{"formula": "Hf₂TiSi₂", "sg": "C2/m", "xc": "HSE", "DOS within ~0.2 eV of EF [states/eV per atom]": 0.424}
{"formula": "Ti₃Co₂NiSi₃", "sg": "Cm", "case": "under biaxial strain of +1.5% in the (001) plane", "xc": "optPBE-vdW", "DOS within ~0.2 eV of EF [states/eV per atom]": 0.687}
{"formula": "InAlAsSb", "sg": "P4/mmm", "xc": "SCAN", "DOS within ~0.2 eV of EF [states/eV per atom]": 0.515, "Fermi velocity averaged over the Fermi surface [10⁵ m/s]": 7.575}
{"formula": "In₃PbBi", "sg": "P2₁/m", "xc": "optB86b-vdW", "remark": "doubtful", "DOS within ~0.2 eV of EF [states/eV per atom]": 0.435}
{"formula": "Sn₂NbPbO₆", "sg": "P4mm", "xc": "HSE", "DOS within ~0.2 eV of EF [states/eV per atom]": 0.103}
{"formula": "Ca3LaSe4", "sg": "Cmmm", "case": "on the lattice of Sr3LaSe4", "xc": "GGA-PBEsol", "DOS within ~0.2 eV of EF [states/eV per atom]": 0.320}
{"formula": "Cr₃CP", "sg": "Cmcm", "xc": "GGA-PBEsol", "DOS within ~0.2 eV of EF [states/eV per atom]": 1.016, "spin polarization around the Fermi energy [%]": -6.23, "maximum spin magnetic moment on a single atom [Bohr magnetons]": 0.322}
{"formula": "Ta₂AuAg", "sg": "Pmma", "xc": "MS-PBEl", "DOS within ~0.2 eV of EF [states/eV per atom]": 0.844}
{"formula": "LaPdSi₂", "sg": "Cmcm", "case": "under biaxial strain of +0.75% in the (001) plane", "xc": "r²SCAN+SOC", "DOS within ~0.2 eV of EF [states/eV per atom]": 0.375}
{"formula": "Zr₂Ir₂Al₃Ga", "sg": "Cm", "case": "(010) plane strained biaxially by +3%, remaining dimensions unchanged", "xc": "GGA-PBEsol", "DOS within ~0.2 eV of EF [states/eV per atom]": 0.473, "E_strain [meV per atom]": 28.11, "half-trace of the in-plane stress tensor (compression negative) [GPa]": 8.458}
{"formula": "L12-ordered Au₃Cu", "xc": "TM", "remark": "doubtful", "DOS within ~0.2 eV of EF [states/eV per atom]": 0.331}
{"formula": "FeGa₂", "sg": "P4/mmm", "xc": "GGA-PBEsol", "remark": "not the ground state; doubtful", "DOS within ~0.2 eV of EF [states/eV per atom]": 0.705, "Fermi velocity averaged over the Fermi surface [10⁵ m/s]": 4.023}
{"formula": "CoRuCuAl₂", "sg": "P4mm", "xc": "WC", "DOS within ~0.2 eV of EF [states/eV per atom]": 0.714}
{"formula": "HgMnSeTe", "sg": "P3m1", "case": "in the HgZnSeTe lattice", "xc": "r²SCAN", "DOS within ~0.2 eV of EF [states/eV per atom]": 0.034, "spin polarization around the Fermi energy [%]": 54.05, "maximum spin magnetic moment on a single atom [Bohr magnetons]": 4.463}
{"formula": "In₄SbSe₃", "sg": "I4/mmm", "case": "under biaxial strain of -1% in the (001) plane", "xc": "DFT-LDA", "DOS within ~0.2 eV of EF [states/eV per atom]": 0.373}
{"formula": "ZrNiSi", "sg": "P6₃mc", "xc": "TASK", "DOS within ~0.2 eV of EF [states/eV per atom]": 0.220}
{"formula": "Ti2Fe2Rh2SiAl", "sg": "P-4m2", "xc": "GGA-PBEsol", "DOS within ~0.2 eV of EF [states/eV per atom]": 0.564, "spin polarization around the Fermi energy [%]": 60.61, "Hill-averaged shear modulus GH [GPa]": 74.43, "VRH-averaged elastic modulus E [GPa]": 201.0, "stiffness matrix element C11 [GPa]": 347.8, "stiffness matrix element C12 [GPa]": 123.8}
{"formula": "Co₂Rh₃Al₄", "sg": "Pmmm", "xc": "GGA-PBEsol", "DOS within ~0.2 eV of EF [states/eV per atom]": 0.704, "spin polarization around the Fermi energy [%]": -50.41, "maximum spin magnetic moment on a single atom [Bohr magnetons]": 1.726}
{"formula": "VReFe₄", "sg": "F4̄3m", "case": "under biaxial strain of -2% in the (001) plane", "xc": "r²SCAN", "remark": "doubtful", "DOS within ~0.2 eV of EF [states/eV per atom]": 1.017, "spin polarization around the Fermi energy [%]": -35.12, "maximum spin magnetic moment on a single atom [Bohr magnetons]": 2.367, "orbital magnetic moment of the most magnetic element [Bohr magnetons]": 0.092, "E_strain [meV per atom]": 8.475, "half-trace of the in-plane stress tensor (compression negative) [GPa]": -4.147}
{"formula": "CaPtGa₆", "sg": "P4/mmm", "xc": "DFT-LDA", "DOS within ~0.2 eV of EF [states/eV per atom]": 0.316}
{"formula": "Ti₂PSb", "sg": "P6₃/mmc", "case": "under uniaxial strain of +2% in the [112̄0] direction, other dimensions fixed", "xc": "LAK", "DOS within ~0.2 eV of EF [states/eV per atom]": 0.378, "E_strain [meV per atom]": 4.566, "uniaxial stress (tension positive) [GPa]": 3.623}
{"formula": "TaIn₂", "sg": "P6₂22", "case": "in the TaSn₂ lattice", "xc": "HSE", "DOS within ~0.2 eV of EF [states/eV per atom]": 0.484}
{"formula": "TiFeN", "sg": "P4/nmm", "xc": "AM05", "DOS within ~0.2 eV of EF [states/eV per atom]": 0.585, "spin polarization around the Fermi energy [%]": -12.87, "maximum spin magnetic moment on a single atom [Bohr magnetons]": 2.335}
{"formula": "YCo", "sg": "Cmcm", "xc": "mBEEF", "DOS within ~0.2 eV of EF [states/eV per atom]": 0.936, "Fermi velocity averaged over the Fermi surface [10⁵ m/s]": 1.915}
{"formula": "NbPtAl", "sg": "P6̄2m", "xc": "optPBE-vdW", "DOS within ~0.2 eV of EF [states/eV per atom]": 0.736}
{"formula": "Lu₅BiTe₄", "sg": "Immm", "xc": "r²SCAN", "DOS within ~0.2 eV of EF [states/eV per atom]": 0.468}
{"formula": "VNi3Se4", "sg": "P-42m", "case": "+2% biaxial strain in the (001) plane, other dimensions held", "xc": "MS0", "DOS within ~0.2 eV of EF [states/eV per atom]": 1.010}
{"formula": "La₂Ni₃MnPb₄", "sg": "P4̄m2", "xc": "GGA-PBEsol", "remark": "not the ground state", "DOS within ~0.2 eV of EF [states/eV per atom]": 0.691, "maximum spin magnetic moment on a single atom [Bohr magnetons]": 3.570}
{"formula": "SnCdTeSe", "sg": "P4/mmm", "xc": "r²SCAN", "DOS within ~0.2 eV of EF [states/eV per atom]": 0.156, "Fermi velocity averaged over the Fermi surface [10⁵ m/s]": 7.943}
{"formula": "Ta2GaGe", "sg": "P63/mmc", "xc": "rSCAN", "DOS within ~0.2 eV of EF [states/eV per atom]": 0.547}
{"formula": "Au₅Zn₄Si", "sg": "P4/mmm", "xc": "GGA-PBEsol", "DOS within ~0.2 eV of EF [states/eV per atom]": 0.245, "Hill-averaged shear modulus GH [GPa]": 25.12, "VRH-averaged elastic modulus E [GPa]": 71.02, "stiffness matrix element C11 [GPa]": 144.6, "stiffness matrix element C12 [GPa]": 126.0, "stiffness matrix element C13 [GPa]": 134.1}
{"formula": "ZrNi₄Sb", "sg": "F4̄3m", "case": "(001) plane strained biaxially by +2.4%, remaining dimensions unchanged", "xc": "HSE", "DOS within ~0.2 eV of EF [states/eV per atom]": 0.143, "spin polarization around the Fermi energy [%]": -1.65, "maximum spin magnetic moment on a single atom [Bohr magnetons]": 0.491}